Relaxed structures from a DFT study of cleavage through a sheet of Sc on Rh sites in the (111) plane of Rh (Fm-3m); 4.0 Sc per nm² or 1 per 4 primitive cells of the plane, neutral cell, cut between atomic planes 2.19 Å apart

They can include metastable forms, forms that only their symmetry keeps from distorting, and reference structures, such as a clean host or a free molecule. Many lattices were held, and may come from another functional. Learned potentials proposed many of the starting structures, and made any amorphous part.

A slab (27 Rh and 1 Sc atoms), relaxed in r2SCAN with the first 4 atoms held:
28
Lattice="5.3743 0 0 2.6871 4.6543 0 0 0 25.7" pbc="T T F"
Rh 1.344 0.775 12.832
Rh 4.031 0.775 12.832
Rh 2.688 3.102 12.832
Rh 5.375 3.102 12.832
Rh 1.344 0.775 6.289
Rh 4.031 0.776 6.296
Rh 2.688 3.102 6.296
Rh 5.374 3.102 6.296
Rh 2.689 1.552 8.44
Rh 5.373 1.552 8.44
Rh 4.031 3.876 8.44
Rh 6.718 3.878 8.444
Rh 0.002 0 10.616
Rh 2.686 0 10.616
Rh 1.344 2.325 10.616
Rh 4.031 2.327 10.629
Rh 2.687 1.551 15.049
Rh 5.375 1.551 15.049
Rh 4.031 3.878 15.049
Rh 6.718 3.878 14.984
Rh 0.004 0.001 17.222
Rh 2.685 0.001 17.222
Rh 1.344 2.323 17.222
Rh 4.031 2.327 17.263
Rh 4.031 0.79 19.385
Rh 2.701 3.095 19.385
Rh 5.362 3.095 19.385
Sc 1.344 0.775 19.656

A periodic cell of the crystal with a sheet of the guest (Rh27Sc), relaxed in r2SCAN:
{"group": "R-3m", "cell": {"a": 5.374, "c": 46.427}, "sites": [["Rh", "6c", 0, 0, 0.143], ["Rh", "6c", 0, 0, 0.2862], ["Rh", "6c", 0, 0, 0.4301], ["Rh", "9e", 0, 0.5, 0], ["Rh", "18h", 0.0003, 0.5001, 0.4287], ["Rh", "18h", 0.0007, 0.5004, 0.857], ["Rh", "18h", 0.0032, 0.5016, 0.285], ["Sc", "3a", 0, 0, 0]]}
